Calculated properties

- Nb4CN2 (I-4m2): HSE06 average DOS within approximately ±0.2 eV of the Fermi level 0.361 states/eV per atom
- Mg2Be2Se3Te (R3m): PET-MAD-S 1.6 (machine-learned potential) formation enthalpy -0.96 eV per atom
- ZrSn3S7Te (P3m1): r²SCAN+D3(BJ) (remark: without LO-TO splitting) highest-frequency Γ mode without LO–TO splitting 354 cm^-1
- MnSnO3 (R-3), on the lattice of MgSnO3: PBEsol+SOC average DOS within approximately ±0.2 eV of the Fermi level 0.297 states/eV per atom, highest spin magnetic moment among all atomic sites 4.428 μB, maximum magnitude of the site-projected orbital moment 0.001 μB
- MgNiIn (I4mm): SevenNet-l3i5 (machine-learned potential) (remark: without LO-TO splitting) highest-frequency Γ mode without LO–TO splitting 286 cm^-1
- W2Pt2TiHf (Imm2), lattice fixed to that of HfTiNi2W2: r2SCAN average DOS within approximately ±0.2 eV of the Fermi level 0.824 states/eV per atom
- AuNiCo4 (P4/mmm): PBEsol (remark: without LO-TO splitting) highest-frequency Γ mode without LO–TO splitting 274 cm^-1
- ZnLi2SiSe4 (I-4): HSE06 calculated smallest valence-to-conduction band gap at the same k-point 3.749 eV
- LaRhH6 (R-3m): HSE06 calculated smallest valence-to-conduction band gap at the same k-point 3.272 eV
- Ba4AsP (P4/mmm): r2SCAN electrical resistivity at 300 K 61.4 μΩ·cm
- Lu5Y3O4 (C2): r2SCAN mean bond length between the Lu site and its 3 nearest neighbours 2.361 Å
- OsSbS (P21/c): LDA volume per atom 17.9 Å³ per atom
- Cd3Ca2Se4Te (Cm), +0.75% [100] uniaxial strain: r2SCAN lowest zone-center optical phonon frequency (negative if imaginary) 29.54 cm^-1
- WNi2 (Immm): HSE06 S-wave velocity of the polycrystalline material 2.901 km/s, elastic-constant Debye temperature TD 422.1 K
- AuCs2F (R-3m): HSE06 lowest zone-center optical phonon frequency (negative if imaginary) 39.39 cm^-1
- In3AlAs3Sb (Pmm2), at 2 GPa: PBEsol lowest zone-center optical phonon frequency (negative if imaginary) 34.22 cm^-1